DFT results

amorphous In-Ga-Zn oxide (In:Ga:Zn = 2:1:1), O atom (bonded to 2 In and 1 Ga; 3.54 Å from the defect) at an O vacancy (charge 0; the missing O was bonded to 2 In, 1 Ga and 1 Zn; nearest metals Ga at 2.2 Å, Zn at 2.2 Å, In at 2.3 Å, In at 2.6 Å and In at 3.0 Å) by r²SCAN (remark: such values missed their lab check; a learned potential made the glass; includes a lasting rearrangement of the glass) => nuclear quadrupole coupling constant C_Q of ¹⁷O 3.32 MHz, electric field gradient asymmetry parameter 0.23
gallium zinc oxide (amorphous, 1 Ga per 2 Zn), O atom (bonded to 1 Ga and 3 Zn; 3.94 Å from the defect) at interstitial H (charge -1; as a hydroxyl; nearest metals Ga at 2.3 Å, Ga at 2.5 Å, Ga at 2.5 Å, Zn at 3.0 Å and Zn at 3.5 Å) by r²SCAN (remark: such values missed their lab check; a learned potential made the glass; metals trap two of the electrons, and in HSE06 such forms are almost never as stable as charge +1) => nuclear quadrupole coupling constant C_Q of ¹⁷O -2.73 MHz, electric field gradient asymmetry parameter 0.04
gallium zinc oxide (amorphous, 2 Ga per 1 Zn), O atom (bonded to 3 Ga at 1.84 to 1.90 Å), defect-free, melt-quenched sample 7 by r2SCAN with semicore states (remark: such values missed their lab check; a learned potential made the glass) => nuclear quadrupole coupling constant C_Q of ¹⁷O 5.11 MHz
gallium zinc oxide (amorphous, 5 Ga per 1 Zn), O atom (bonded to 3 Ga; 2.62 Å from the defect) at interstitial H (charge +1; as a hydroxyl; nearest metals Ga at 2.3 Å, Ga at 2.5 Å, Zn at 2.6 Å, Ga at 2.6 Å and Zn at 3.1 Å) by LAK on r2SCAN geometries (remark: such values missed their lab check; a learned potential made the glass) => nuclear quadrupole coupling constant C_Q of ¹⁷O 5.99 MHz
indium gallium oxide (amorphous, 1 In per 5 Ga), O atom (of a hydroxyl; neighbours Ga at 1.87 Å (which has 4 O), In at 2.19 Å (5 O); H at 0.999 Å; 1.0 Å from the defect) at interstitial H (charge +1; as a hydroxyl; nearest metals Ga at 2.4 Å, In at 2.6 Å, Ga at 2.7 Å, Ga at 2.9 Å and Ga at 3.0 Å) by HSE06 on r2SCAN geometries (remark: such values missed their lab check; a learned potential made the glass) => nuclear quadrupole coupling constant C_Q of ¹⁷O 6.50 MHz, electric field gradient asymmetry parameter 0.47
amorphous phase of In-Ga-Zn-O with 1:2:1 cation stoichiometry, O atom (bonded to 2 Ga and 1 Zn at 1.84 to 1.97 Å), defect-free, melt-quenched sample 6 by LAK on r2SCAN geometries (remark: such values missed their lab check; a learned potential made the glass) => nuclear quadrupole coupling constant C_Q of ¹⁷O 4.79 MHz
amorphous phase of In-Ga-Zn-O with 3:1:1 cation stoichiometry, O atom (bonded to 3 In; 2.73 Å from the defect) at an O vacancy with one H 4.0 Å away (charge -1; as H on metal; the missing O was bonded to 2 In and 2 Zn; the metals nearest to the vacant site are Ga at 1.6 Å, In at 1.6 Å, Zn at 2.1 Å, Ga at 3.2 Å and Zn at 3.4 Å) by HSE06 on r2SCAN geometries (remark: such values missed their lab check; a learned potential made the glass; it may ionize in a larger cell; metals trap two of the electrons, and in HSE06 such forms are almost never as stable as charge +1) => nuclear quadrupole coupling constant C_Q of ¹⁷O 6.32 MHz
amorphous In-Zn oxide (In:Zn = 5:1), O atom (bonded to 4 In; 3.03 Å from the defect) at an O vacancy (charge +2; the missing O was bonded to 4 In; nearest metals In at 2.4 Å, In at 2.4 Å, In at 2.5 Å, In at 2.6 Å and Zn at 3.7 Å) by r²SCAN (remark: such values missed their lab check; a learned potential made the glass) => nuclear quadrupole coupling constant C_Q of ¹⁷O 3.24 MHz, electric field gradient asymmetry parameter 0.68
indium zinc oxide (amorphous, 1 In per 1 Zn), O atom (bonded to 2 In and 2 Zn; 2.60 Å from the defect) at an O vacancy (charge +2; the missing O was bonded to 3 In and 1 Zn; nearest metals Zn at 1.8 Å, In at 2.5 Å, In at 2.7 Å, In at 2.7 Å and Zn at 3.0 Å) by HSE06 on r2SCAN geometries (remark: such values missed their lab check; a learned potential made the glass; includes a lasting rearrangement of the glass) => nuclear quadrupole coupling constant C_Q of ¹⁷O -1.57 MHz
indium zinc oxide (amorphous, 1 In per 2 Zn), O atom (bonded to 2 In and 2 Zn; 2.87 Å from the defect) (the higher in coupling of 2 such) at an O vacancy holding one H (charge -1; as H on metal; the missing O was bonded to 2 In and 2 Zn; nearest metals Zn at 1.9 Å, In at 2.1 Å, Zn at 2.4 Å, In at 2.5 Å and Zn at 2.9 Å) by r²SCAN (remark: such values missed their lab check; a learned potential made the glass; it may ionize in a larger cell; metals trap two of the electrons, and in HSE06 such forms are almost never as stable as charge +1; includes a lasting rearrangement of the glass) => nuclear quadrupole coupling constant C_Q of ¹⁷O 3.13 MHz, electric field gradient asymmetry parameter 0.67
indium gallium oxide (amorphous, 3 In per 1 Ga), O atom (bonded to 2 In and 2 Ga at 1.99 to 2.14 Å), defect-free, melt-quenched sample 8 by r2SCAN with semicore states (remark: such values missed their lab check; a learned potential made the glass) => nuclear quadrupole coupling constant C_Q of ¹⁷O -0.89 MHz
amorphous phase of In-Ga-Zn-O with 2:3:1 cation stoichiometry, O atom (bonded to 1 In and 2 Ga; 2.82 Å from the defect) at an O vacancy with one H 4.2 Å away (charge -1; as H on metal; the missing O was bonded to 2 In and 2 Ga; the metals nearest to the vacant site are In at 1.6 Å, Zn at 1.8 Å, Ga at 1.9 Å, Ga at 3.1 Å and Ga at 3.6 Å) by HSE06 on r2SCAN geometries (remark: such values missed their lab check; a learned potential made the glass; it may ionize in a larger cell; metals trap two of the electrons, and in HSE06 such forms are almost never as stable as charge +1) => nuclear quadrupole coupling constant C_Q of ¹⁷O 5.15 MHz
amorphous In-Ga oxide (In:Ga = 2:1), O atom (bonded to 3 In and 1 Ga at 1.90 to 2.35 Å), defect-free, quenched sample 4 by LAK on r2SCAN geometries (remark: such values missed their lab check; a learned potential made the glass) => nuclear quadrupole coupling constant C_Q of ¹⁷O -2.37 MHz
amorphous In-Ga-Zn oxide (In:Ga:Zn = 1:3:2), O atom (bonded to 1 In, 1 Ga and 1 Zn; 2.79 Å from the defect) at an O vacancy with one H 3.9 Å away (charge -1; as H on metal; the missing O was bonded to 2 Ga and 1 Zn; the metals nearest to the vacant site are Zn at 1.2 Å, Ga at 1.8 Å, Ga at 2.2 Å, Zn at 3.1 Å and Zn at 3.6 Å) by HSE06 on r2SCAN geometries (remark: such values missed their lab check; a learned potential made the glass; metals trap two of the electrons, and in HSE06 such forms are almost never as stable as charge +1; includes a lasting rearrangement of the glass) => nuclear quadrupole coupling constant C_Q of ¹⁷O 4.66 MHz
indium zinc oxide (amorphous, 1 In per 5 Zn), O atom (bonded to 4 Zn; 2.47 Å from the defect) at interstitial H (charge -1; as H on metal; nearest metals Zn at 1.7 Å, Zn at 1.7 Å, Zn at 1.7 Å, Zn at 3.3 Å and Zn at 3.4 Å) by LAK on r2SCAN geometries (remark: such values missed their lab check; a learned potential made the glass; usually not the lowest form at this charge) => nuclear quadrupole coupling constant C_Q of ¹⁷O 1.83 MHz
indium gallium oxide (amorphous, 1 In per 1 Ga), O atom (bonded to 4 Ga at 1.85 to 2.25 Å), defect-free, melt-quenched sample 5 by r2SCAN with semicore states (remark: such values missed their lab check; a learned potential made the glass) => nuclear quadrupole coupling constant C_Q of ¹⁷O 3.73 MHz
amorphous phase of In-Ga-Zn-O with 1:4:1 cation stoichiometry, O atom (bonded to 2 Ga and 1 Zn at 1.80 to 2.14 Å), defect-free, melt-quenched sample 6 by LAK on r2SCAN geometries (remark: such values missed their lab check; a learned potential made the glass) => nuclear quadrupole coupling constant C_Q of ¹⁷O -4.50 MHz
InGaZnO4 (amorphous, quench rate = 270 K/ps), O atom (bonded to 1 Ga and 2 Zn; 2.88 Å from the defect) at an O vacancy holding one H (charge -1; as H on metal; the missing O was bonded to 1 In, 1 Ga and 2 Zn; nearest metals Ga at 1.7 Å, Zn at 1.9 Å, In at 2.1 Å, Zn at 2.2 Å and Zn at 3.4 Å) by LAK on r2SCAN geometries (remark: such values missed their lab check; a learned potential made the glass; metals trap two of the electrons, and in HSE06 such forms are almost never as stable as charge +1) => nuclear quadrupole coupling constant C_Q of ¹⁷O 3.41 MHz
gallium zinc oxide (amorphous, 1 Ga per 5 Zn), O atom (bonded to 4 Zn; 3.84 Å from the defect) at interstitial H (charge +1; as a hydroxyl; nearest metals Zn at 2.4 Å, Zn at 2.4 Å, Zn at 2.5 Å, Zn at 2.5 Å and Zn at 2.7 Å) by r²SCAN (remark: such values missed their lab check; a learned potential made the glass) => nuclear quadrupole coupling constant C_Q of ¹⁷O 1.43 MHz, electric field gradient asymmetry parameter 0.54
amorphous In-Ga-Zn oxide (In:Ga:Zn = 3:2:1), O atom (bonded to 1 In, 1 Ga and 2 Zn at 1.91 to 2.22 Å), defect-free, quenched sample 4 by LAK on r2SCAN geometries (remark: such values missed their lab check; a learned potential made the glass) => nuclear quadrupole coupling constant C_Q of ¹⁷O 3.51 MHz
indium gallium oxide (amorphous, 1 In per 2 Ga), O atom (bonded to 3 Ga at 1.86 to 1.95 Å), defect-free, melt-quenched sample 6 by LAK on r2SCAN geometries (remark: such values missed their lab check; a learned potential made the glass) => nuclear quadrupole coupling constant C_Q of ¹⁷O 5.51 MHz
amorphous In-Ga-Zn oxide (In:Ga:Zn = 1:3:6), O atom (bonded to 1 In and 2 Zn at 1.93 to 2.00 Å), defect-free, quenched sample 8 by LAK on r2SCAN geometries (remark: such values missed their lab check; a learned potential made the glass) => nuclear quadrupole coupling constant C_Q of ¹⁷O 4.71 MHz
a-Ga2O3, O atom (bonded to 3 Ga; 2.55 Å from the defect) at an O vacancy (charge 0; the missing O was bonded to 4 Ga; nearest metals Ga at 2.0 Å, Ga at 2.1 Å, Ga at 2.3 Å, Ga at 2.3 Å and Ga at 3.1 Å) by LAK on r2SCAN geometries (remark: such values missed their lab check; a learned potential made the glass) => nuclear quadrupole coupling constant C_Q of ¹⁷O 4.18 MHz
amorphous In-Ga-Zn oxide (In:Ga:Zn = 5:1:3), O atom (bonded to 2 In and 1 Ga; 3.18 Å from the defect) at an O vacancy with one H 2.5 Å away (charge -1; as H on metal; the missing O was bonded to 3 In and 1 Zn; the metals nearest to the vacant site are In at 1.6 Å, In at 1.8 Å, Zn at 2.7 Å, In at 2.7 Å and In at 3.3 Å) by r²SCAN (remark: such values missed their lab check; a learned potential made the glass; metals trap two of the electrons, and in HSE06 such forms are almost never as stable as charge +1) => nuclear quadrupole coupling constant C_Q of ¹⁷O 3.58 MHz, electric field gradient asymmetry parameter 0.80